First-principles data

crystal	symmetry	method	remark	result
Pb4Sc5	C2/m	r2SCAN	-	unit-cell edge length a 11.36 Å; lattice parameter b 4.359 Å; c lattice constant 9.972 Å; mass per unit volume 7.997 g/cm3; average nearest-neighbor distance 3.004 Å; angle β between the conventional lattice vectors a and c 117.6 deg
Al2Ir	Fm-3m	PBEsol	-	DOS within ~0.2 eV of EF 0.422 states/eV per atom; average Fermi velocity 8.420 10⁵ m/s
Mn2Pd3Pt3	P1	r2SCAN	-	DOS within ~0.4 eV of EF 0.758 states/eV per atom; largest local magnetic moment (spin contribution) 3.888 μ_B
CoPt4Cu3	I4/mmm	PET-OMat-S (machine-learned potential)	-	G_VRH 67.01 GPa; polycrystalline Young's modulus (Hill) 179.5 GPa; isotropic Poisson ratio (VRH) 0.339; longitudinal acoustic velocity (polycrystalline average) 4.210 km/s; transverse elastic wave velocity in the polycrystal 2.076 km/s; ΘD (elastic) 289.6 K
Au4Ag2In3	C2/m	PBEsol	-	formation energy -0.13 eV atom⁻¹
Cr8Ni	I4/mmm	PBEsol	-	bulk elastic modulus 270 GPa
Hf3O8Zr	Amm2	PET-MAD-S 1.6 (machine-learned potential)	-	volume per atom 11.2 Å3/atom
NiO3V	R-3	GAM	doubtful	DOS within ~0.2 eV of EF 0.478 states/eV per atom; electron spin polarization in an energy window around EF -100 %; largest local magnetic moment (spin contribution) 1.337 μ_B